Calculated properties

In$_2$Cu$_2$SiS$_6$ (Cc) | r2SCAN (remark: signs depend on the cell's orientation) | d$_{31}$ 1.8 pC/N | d$_{32}$ 3.1 pC/N | d$_{33}$ -6.4 pC/N | d$_{35}$ -0.6 pC/N
AsP2O7 (P1) | r2SCAN (remark: signs depend on the cell's orientation) | d$_{21}$ 0.0 pC/N | d$_{22}$ 0.2 pC/N | d$_{23}$ 0.7 pC/N | d$_{24}$ 7.1 pC/N | d$_{25}$ -3.3 pC/N | d$_{26}$ 2.6 pC/N
ekanite (ThCa$_2$Si$_8$O$_{20}$) | r2SCAN (remark: signs depend on the cell's orientation) | d$_{14}$ 2.0 pC/N
Cu$_3$VSe$_4$ (copper vanadium selenide) (P-43m) | r2SCAN (remark: signs depend on the cell's orientation) | d$_{14}$ -6.5 pC/N
Cu$_2$Lu$_2$O$_5$ (Pna2$_1$) | r2SCAN and HSE06 (remark: signs depend on the cell's orientation) | d$_{15}$ 0.0 pC/N | d$_{24}$ -0.1 pC/N | d$_{31}$ 0.6 pC/N | d$_{32}$ 0.1 pC/N | d$_{33}$ 0.0 pC/N
Au$_2$CuPS$_4$ (P1) | r2SCAN (remark: signs depend on the cell's orientation) | d$_{21}$ 4.9 pC/N | d$_{22}$ 7.8 pC/N | d$_{23}$ -1.7 pC/N | d$_{24}$ 5.1 pC/N | d$_{25}$ -0.1 pC/N | d$_{26}$ -8.4 pC/N
BaRhSbO6 (P312) | r2SCAN and HSE06 (remark: signs depend on the cell's orientation) | d$_{14}$ 3.5 pC/N | d$_{22}$ -3.1 pC/N
ZnS (zinc sulphide) (P3m1) | r2SCAN (remark: signs depend on the cell's orientation) | d$_{15}$ 2.8 pC/N | d$_{22}$ 0.0 pC/N | d$_{31}$ 0.9 pC/N | d$_{33}$ -1.6 pC/N
Cd$_3$HgTe$_4$ (P-43m) | r2SCAN+rVV10 and r2SCAN (remark: signs depend on the cell's orientation) | d$_{14}$ 4.8 pC/N
Ga$_2$Te$_2$Se (Cc) | r2SCAN+rVV10 and r2SCAN (remark: signs depend on the cell's orientation) | d$_{31}$ 0.2 pC/N | d$_{32}$ -1.0 pC/N | d$_{33}$ 3.3 pC/N | d$_{35}$ 1.4 pC/N
Ba2HfTiO6 (P4mm) | r2SCAN (remark: signs depend on the cell's orientation) | d$_{15}$ 7.8 pC/N | d$_{31}$ -1.7 pC/N | d$_{33}$ 9.9 pC/N
ZnMg$_2$O$_3$ (Cc) | r2SCAN (remark: signs depend on the cell's orientation) | d$_{31}$ 2.8 pC/N | d$_{32}$ 2.8 pC/N | d$_{33}$ -5.6 pC/N | d$_{35}$ 0.2 pC/N
Cr$_2$GaInO$_6$ (R3) | r2SCAN+U and HSE06 (remark: signs depend on the cell's orientation) | d$_{11}$ -1.5 pC/N | d$_{14}$ -0.1 pC/N | d$_{15}$ 2.3 pC/N | d$_{22}$ 1.3 pC/N | d$_{31}$ 1.5 pC/N | d$_{33}$ -4.0 pC/N
beta-molybdenum disilicide (P6$_2$22) | r2SCAN (remark: signs depend on the cell's orientation) | d$_{14}$ -3.8 pC/N
NbV2O6 (P1) | r2SCAN+U and HSE06 (remark: signs depend on the cell's orientation) | d$_{21}$ 3.2 pC/N | d$_{22}$ -2.8 pC/N | d$_{23}$ -3.3 pC/N | d$_{24}$ -2.6 pC/N | d$_{25}$ 1.8 pC/N | d$_{26}$ -8.0 pC/N
BaFe$_2$O$_4$ (barium monoferrite) (Cmc2$_1$) | r2SCAN+U and HSE06 (remark: signs depend on the cell's orientation) | d$_{15}$ -0.4 pC/N | d$_{24}$ 0.2 pC/N | d$_{31}$ -0.3 pC/N | d$_{32}$ -4.7 pC/N | d$_{33}$ 8.6 pC/N